Calculated properties

Compound & Space group & Functional & Computed band gap [eV] \\
\hline
Ca2MgWN4 & Pmn21 & r2SCAN meta-GGA & 2.99 \\